Compound; Case; Theory; Remark; Result
gaseous SnF; name: tin monofluoride; ωB97M-V//ωB97X-D3(BJ); not checked against measurements; "ionisation energy (vertical) 7.29 eV; adiabatic ionization energy (AIE) 7.23 eV; vertical electron affinity (VEA) 0.97 eV; adiabatic electron affinity 1.05 eV; vertical photodetachment energy of the anion 1.10 eV"
gaseous Ga(SiCl3)Cl2; name: dichloro(trichlorosilyl)gallium; ωB97M-V//ωB97X-D3(BJ); not checked against measurements; "ionisation energy (vertical) 10.56 eV; adiabatic ionization energy (AIE) 9.78 eV; vertical electron affinity (VEA) 0.90 eV; adiabatic electron affinity 2.08 eV; vertical photodetachment energy of the anion 3.21 eV"
gaseous ZrCl2Br2; name: dibromodichlorozirconium; CCSD(T)//ωB97X-D3(BJ); -; ionisation energy (vertical) 11.05 eV
gaseous Et2O; name: diethyl ether; PBE0-D3(BJ)//ωB97X-D3(BJ); -; "ionisation energy (vertical) 9.49 eV; adiabatic ionization energy (AIE) 9.15 eV"
gaseous Mo(C2H4)(CO); name: carbonyl(ethylene)molybdenum; ωB97M-V//ωB97X-D3(BJ); "not checked against measurements; a ground state's spin is unsure"; "ionisation energy (vertical) 6.79 eV; adiabatic ionization energy (AIE) 6.26 eV; vertical electron affinity (VEA) 0.61 eV; adiabatic electron affinity 0.71 eV; vertical photodetachment energy of the anion 0.87 eV"
gaseous WO2Me2; name: dimethyldioxotungsten; ωB97M-V//ωB97X-D3(BJ); not checked against measurements; "ionisation energy (vertical) 10.94 eV; adiabatic ionization energy (AIE) 10.60 eV; vertical electron affinity (VEA) 0.82 eV; adiabatic electron affinity 1.31 eV; vertical photodetachment energy of the anion 1.99 eV"
gaseous SiH2(SiMe3); name: dihydrido(trimethylsilyl)silicon; B2GP-PLYP-D3(BJ)//ωB97X-D3(BJ); not checked against measurements; "ionisation energy (vertical) 7.65 eV; vertical electron affinity (VEA) 0.84 eV; adiabatic electron affinity 1.45 eV; vertical photodetachment energy of the anion 2.11 eV"
gaseous NI3; name: nitrogen triiodide; B2GP-PLYP-D3(BJ)//ωB97X-D3(BJ); -; ionisation energy (vertical) 8.68 eV